Compound, System, Theory, Remark, O 1s BE shift (initial state only) vs. mean O BE of the defect-free film [eV], Initial-state chemical shift of the O 1s XPS binding energy from the same atom's defect-free value [eV]
low-density amorphous InGaZnO4 (5.53 g/cm³), "O atom (bonded to 1 In and 2 Ga; to 2 In and 1 Ga without the defect; 2.68 Å from the defect) at interstitial H (charge -1; as H on metal; nearest metals Ga at 1.6 Å, Zn at 1.7 Å, Ga at 3.1 Å, Ga at 3.1 Å and Ga at 3.1 Å)", r2SCAN, "not checked against measurements; a learned potential made the glass; usually not the lowest form at this charge; without the cell's charged background, about 0.2 eV higher per unit of positive charge; with the core hole its sign may differ", -0.20, 0.23